Calculated properties

Sc6CAs2 [P21/c]
functional: DFT (r2SCAN)
maximum ρλ over the transport axes: 57.2 ×10⁻¹⁶ Ω m²
charge-current spin polarization P_j: 26 %

NdCuSi [P63/mmc]
functional: DFT (r2SCAN)
average Bader charge of Nd: 1.58 e
average Bader charge of Cu: -0.55 e
average Bader charge of Si: -1.03 e